Simulation summary

With PET-OMat-S (machine-learned potential), we obtain for Li2 Na2 O4 Ti1 (space group C2/m) a volume per atom of 11 Å³ per atom.

Calculations on Cl6 S1 Tl2 (space group Fm3̄m) with LAK yield a volume per atom of 27 Å³ per atom.

With HSE12s+SOC, we obtain for Lu6 N3 O1 S2 (space group C2/m) a volume per atom of 15 Å³ per atom.

With mBEEF, we obtain for Hf4CO3 (space group P4/mmm) a volume per atom of 12 Å³ per atom.

Calculations on ZnAlPSe (space group R3m) (+2.4% biaxial strain in the (0001) plane) with r²SCAN yield a volume per atom of 22 Å³ per atom.

Calculations on Zn4Ag4Ge (space group I4/mmm) with MACE-MPA-0 (machine-learned potential) yield a volume per atom of 17 Å³ per atom.

Calculations on Cl6 K1 Pb2 Tl1 (space group R3) with PBEsol yield a volume per atom of 33 Å³ per atom.

With CHGNet 0.3.0 (machine-learned potential), we obtain for Be2SSe (space group P-4m2) (+0.8% uniaxial strain along [110]) a volume per atom of 16 Å³ per atom.